Calculated properties

Task: estimate the SevenNet-l3i5 (machine-learned potential) result for Ru2Ga3 (I4/mmm).
Answer: elastic constant C44 18.81 GPa, Poisson's ratio (Hill) 0.430, polycrystalline longitudinal sound velocity 4.497 km s⁻¹, transverse sound velocity v_t of the polycrystalline aggregate 1.574 km s⁻¹ and Θ_D (elastic) 219.5 K

Task: estimate the SevenNet-0 (machine-learned potential) result for TaTiCN (P-6m2).
Answer: elastic constant C44 47.39 GPa, Poisson's ratio (Hill) 0.327, polycrystalline longitudinal sound velocity 6.220 km s⁻¹, transverse sound velocity v_t of the polycrystalline aggregate 3.155 km s⁻¹ and Θ_D (elastic) 476.2 K

Q: What does SevenNet-0 (machine-learned potential) give for K2MgGeSe4 (I-42m)?
A: The elastic constant C44 is 4.50 GPa, the Poisson's ratio (Hill) is 0.322, the polycrystalline longitudinal sound velocity is 2.740 km s⁻¹, the transverse sound velocity v_t of the polycrystalline aggregate is 1.403 km s⁻¹ and the Θ_D (elastic) is 153.4 K.

Q: What does MACE-MPA-0 (machine-learned potential) give for HfNbO4 (I-4m2)?
A: The elastic constant C44 is 30.54 GPa, the Poisson's ratio (Hill) is 0.364, the polycrystalline longitudinal sound velocity is 5.358 km s⁻¹, the transverse sound velocity v_t of the polycrystalline aggregate is 2.474 km s⁻¹ and the Θ_D (elastic) is 346.1 K.

Q: What does MACE-MPA-0 (machine-learned potential) give for NbNi3 (P63/mmc)?
A: The elastic constant C44 is 88.73 GPa, the Poisson's ratio (Hill) is 0.314, the polycrystalline longitudinal sound velocity is 6.276 km s⁻¹, the transverse sound velocity v_t of the polycrystalline aggregate is 3.268 km s⁻¹ and the Θ_D (elastic) is 469.9 K.

Q: What does MACE-MPA-0 (machine-learned potential) give for RbBaSb (P63/mmc)?
A: The elastic constant C44 is 17.48 GPa, the Poisson's ratio (Hill) is 0.242, the polycrystalline longitudinal sound velocity is 3.124 km s⁻¹, the transverse sound velocity v_t of the polycrystalline aggregate is 1.823 km s⁻¹ and the Θ_D (elastic) is 175.0 K.

Q: What does PET-OMAD-S (machine-learned potential) give for VWGe (P-62m)?
A: The elastic constant C44 is 76.32 GPa, the Poisson's ratio (Hill) is 0.347, the polycrystalline longitudinal sound velocity is 5.171 km s⁻¹, the transverse sound velocity v_t of the polycrystalline aggregate is 2.504 km s⁻¹ and the Θ_D (elastic) is 343.4 K.

Q: What does PET-OMat-S (machine-learned potential) give for Ga2AlBAs4 (P3m1)?
A: The elastic constant C44 is 38.02 GPa, the Poisson's ratio (Hill) is 0.246, the estimated Vickers hardness (empirical correlation) is 6.538 GPa, the polycrystalline longitudinal sound velocity is 5.254 km s⁻¹, the transverse sound velocity v_t of the polycrystalline aggregate is 3.048 km s⁻¹ and the Θ_D (elastic) is 363.6 K.

Task: estimate the PET-MAD-S 1.6 (machine-learned potential) result for Ca4AsTe2Cl (I4/mmm).
Answer: elastic constant C44 19.44 GPa, Poisson's ratio (Hill) 0.233, polycrystalline longitudinal sound velocity 4.297 km s⁻¹, transverse sound velocity v_t of the polycrystalline aggregate 2.536 km s⁻¹ and Θ_D (elastic) 269.4 K

Task: estimate the PET-OMAD-S (machine-learned potential) result for WPt2Al (P4/mmm).
Answer: elastic constant C44 110.3 GPa, Poisson's ratio (Hill) 0.314, polycrystalline longitudinal sound velocity 4.738 km s⁻¹, transverse sound velocity v_t of the polycrystalline aggregate 2.469 km s⁻¹ and Θ_D (elastic) 336.4 K

Q: What does PET-OMat-S (machine-learned potential) give for ZrTi2Ni3Si3 (P3m1)?
A: The elastic constant C44 is 91.10 GPa, the Poisson's ratio (Hill) is 0.262, the polycrystalline longitudinal sound velocity is 7.147 km s⁻¹, the transverse sound velocity v_t of the polycrystalline aggregate is 4.060 km s⁻¹ and the Θ_D (elastic) is 543.9 K.

Task: estimate the MACE-MPA-0 (machine-learned potential) result for Ca3Pd2Au (P4/mmm).
Answer: elastic constant C44 24.14 GPa, Poisson's ratio (Hill) 0.317, polycrystalline longitudinal sound velocity 3.559 km s⁻¹, transverse sound velocity v_t of the polycrystalline aggregate 1.841 km s⁻¹ and Θ_D (elastic) 216.9 K

Task: estimate the SevenNet-l3i5 (machine-learned potential) result for SrHfPd2 (P4/mmm).
Answer: elastic constant C44 12.46 GPa, Poisson's ratio (Hill) 0.387, polycrystalline longitudinal sound velocity 3.369 km s⁻¹, transverse sound velocity v_t of the polycrystalline aggregate 1.446 km s⁻¹ and Θ_D (elastic) 173.9 K

Task: estimate the MACE-MPA-0 (machine-learned potential) result for Nb4Ta3Mo2 (P-3m1).
Answer: elastic constant C44 57.09 GPa, Poisson's ratio (Hill) 0.415, polycrystalline longitudinal sound velocity 4.683 km s⁻¹, transverse sound velocity v_t of the polycrystalline aggregate 1.786 km s⁻¹ and Θ_D (elastic) 231.8 K

Task: estimate the SevenNet-l3i5 (machine-learned potential) result for Ti2RhPtAl2 (P-6m2).
Answer: elastic constant C44 16.87 GPa, Poisson's ratio (Hill) 0.426, polycrystalline longitudinal sound velocity 5.156 km s⁻¹, transverse sound velocity v_t of the polycrystalline aggregate 1.852 km s⁻¹ and Θ_D (elastic) 252.0 K

Q: What does PET-OMAD-S (machine-learned potential) give for MoB4 (P63/mmc)?
A: The elastic constant C44 is 175.1 GPa, the Poisson's ratio (Hill) is 0.205, the polycrystalline longitudinal sound velocity is 9.527 km s⁻¹, the transverse sound velocity v_t of the polycrystalline aggregate is 5.806 km s⁻¹ and the Θ_D (elastic) is 949.5 K.